When the gas-phase dissociation SeCl(OtBu) → Se(OtBu) + Cl is calculated with CCSD(T)//ωB97X-D3(BJ) (remark: not checked against measurements), the bond dissociation energy at 0 K is 2.61 eV.

We ran CCSD(T)//ωB97X-D3(BJ) on the unimolecular gas-phase decomposition of WF5(SH) to WF5 + SH (remark: not checked against measurements; some of this molecule's thresholds have a large triples correction) and found that its bond dissociation energy at 0 K is 2.33 eV.

We ran PBE0-D3(BJ)//ωB97X-D3(BJ) on the gas-phase dissociation CrCpF → CrCp + F (remark: not checked against measurements) and found that its bond dissociation energy at 0 K is 5.57 eV.

When the unimolecular gas-phase decomposition of MoF5(NiPr2) to MoF5 + NiPr2 is calculated with PBE0-D3(BJ)//ωB97X-D3(BJ) (remark: not checked against measurements), the bond dissociation energy at 0 K is 1.89 eV.

We ran B2GP-PLYP-D3(BJ)//ωB97X-D3(BJ) on the gas-phase dissociation Mg(NHMe)(NEtMe) → Mg(NHMe) + NEtMe (remark: not checked against measurements) and found that its bond dissociation energy at 0 K is 2.93 eV.

We ran r2SCAN-D4//ωB97X-D3(BJ) on the gas-phase dissociation V(NtBu)Cl3 → VCl3 + NtBu (remark: not checked against measurements; the double hybrid and the other functionals disagree) and found that its bond dissociation energy at 0 K is 4.21 eV.

When the gas-phase dissociation ScH(tBu)2 → Sc(tBu)2 + H is calculated with PBE0-D3(BJ)//ωB97X-D3(BJ) (remark: not checked against measurements), the bond dissociation energy at 0 K is 3.09 eV.

When the gas-phase dissociation Pt(CO)2(PMe3) → Pt(CO)2 + PMe3 is calculated with PBE0-D3(BJ)//ωB97X-D3(BJ) (remark: not checked against measurements), the bond dissociation energy at 0 K is 1.54 eV.

When the gas-phase dissociation Y(OH)(OEt)2 → Y(OH)(OEt) + OEt is calculated with r2SCAN-D4//ωB97X-D3(BJ) (remark: not checked against measurements; a structure keeps a stray imaginary mode), the bond dissociation energy at 0 K is 4.49 eV.

When the gas-phase dissociation LaCp2Br → LaCp2 + Br is calculated with PBE0-D3(BJ)//ωB97X-D3(BJ) (remark: not checked against measurements), the bond dissociation energy at 0 K is 4.71 eV.

When the gas-phase dissociation NbF5(OMe2) → NbF5 + Me2O is calculated with ωB97M-V//ωB97X-D3(BJ) (remark: not checked against measurements), the bond dissociation energy at 0 K is 1.02 eV.

When the gas-phase dissociation TeCl(NEt2) → Te(NEt2) + Cl is calculated with PBE0-D3(BJ)//ωB97X-D3(BJ) (remark: not checked against measurements), the bond dissociation energy at 0 K is 2.75 eV.

When the gas-phase dissociation RhH(chd) → RhH + chd (chd: 1,3-cyclohexadiene) is calculated with CCSD(T)//ωB97X-D3(BJ) (remark: not checked against measurements; some of this molecule's thresholds have a large triples correction), the bond dissociation energy at 0 K is 2.35 eV.

We ran CCSD(T)//ωB97X-D3(BJ) on Ge(GeH3)Cl3 → Ge(GeH3)Cl2 + Cl (gas phase) (remark: not checked against measurements) and found that its bond dissociation energy at 0 K is 3.89 eV.

We ran r2SCAN-D4//ωB97X-D3(BJ) on the gas-phase dissociation Ru(CO)2(tBu-dad) → Ru(CO)(tBu-dad) + CO (tBu-dad: 1,4-di-tert-butyl-1,4-diazabutadiene) (remark: not checked against measurements; a ground state's spin is unsure) and found that its bond dissociation energy at 0 K is 2.05 eV.

We ran B2GP-PLYP-D3(BJ)//ωB97X-D3(BJ) on the gas-phase dissociation Ru(CO)(tBu-dad) → Ru(tBu-dad) + CO (tBu-dad: 1,4-di-tert-butyl-1,4-diazabutadiene) (remark: not checked against measurements; a ground state's spin is unsure) and found that its bond dissociation energy at 0 K is 2.86 eV.

We ran B2GP-PLYP-D3(BJ)//ωB97X-D3(BJ) on the gas-phase dissociation W(CO)5(py) → W(CO)4(py) + CO (py: pyridine) (remark: not checked against measurements) and found that its bond dissociation energy at 0 K is 1.88 eV.

We ran ωB97M-V//ωB97X-D3(BJ) on the gas-phase dissociation PtHMe(cod) → PtH(cod) + CH3 (cod: 1,5-cyclooctadiene) (remark: not checked against measurements) and found that its bond dissociation energy at 0 K is 3.08 eV.

We ran B2GP-PLYP-D3(BJ)//ωB97X-D3(BJ) on the gas-phase dissociation MnCp(CO)(NCMe) → Mn(CO)(NCMe) + Cp (NCMe: acetonitrile) (remark: not checked against measurements; a ground state's spin is unsure; spin-contaminated) and found that its bond dissociation energy at 0 K is 3.31 eV.

When the unimolecular gas-phase decomposition of Sc(OAc)3 to Sc(OAc)2 + OAc is calculated with PBE0-D3(BJ)//ωB97X-D3(BJ) (remark: not checked against measurements), the bond dissociation energy at 0 K is 5.52 eV.

We ran r2SCAN-D4//ωB97X-D3(BJ) on the gas-phase dissociation GeH3(hmds) → GeH3 + hmds (hmds: bis(trimethylsilyl)amido) (remark: not checked against measurements) and found that its bond dissociation energy at 0 K is 3.48 eV.